Crystal & Symmetry & Functional & Result \\
\hline
Pb$_{3}$W$_{2}$Tc$_{2}$O$_{13}$ & P1, #1 & r2SCAN+U & density 7.86 g/cm3; E$_{compound}$ − E$_{competing}$ phases 68 meV/atom \\
LiMnIrSb & F$\bar{4}$3m, #216 & r2SCAN & largest atom-resolved magnetic moment 3.93 Bohr magnetons; μ$_{0M}$ 0.76 T; absolute value of the spin polarization at E$_{F}$ 95 % \\
YRe2 & R-3m & r2SCAN & volume per atom 18.6 Å3/atom \\
Sm$_{4}$MnFe$_{3}$O$_{12}$ & P2$_{1}$/c, #14 & HSE06 & volume per atom 11.6 Å3/atom \\
elpasolite Rb$_{2}$NaCoF$_{6}$ & - & r2SCAN+U & volume per atom 14.8 Å3/atom \\
BaLaNiRuO6 & R3 & r2SCAN & formation energy from the elements -2.28 eV per atom \\
MnFeNi$_{2}$ & Fm$\bar{3}$m, #225 & r2SCAN & volume per atom 12.0 Å3/atom \\
Sc$_{2}$Be$_{2}$P & R$\bar{3}$m, #166 & r2SCAN & volume per atom 15.3 Å3/atom \\
LiGeBO$_{4}$ & I$\bar{4}$, #82 & r2SCAN+rVV10 & formation energy from the elements -2.30 eV per atom \\
GdCoC4 & Cmmm & r2SCAN & theoretical E$_{g}$ 0.00 eV \\
RbTc$_{2}$O$_{3}$F$_{3}$ & Fdd2, #43 & r2SCAN+rVV10 & net magnetic moment μ 0.00 μ_B/atom \\
Rb$_{2}$NiPdF$_{6}$ & P6$_{3}$/mmc, #194 & r2SCAN+U & formation energy from the elements -2.40 eV per atom \\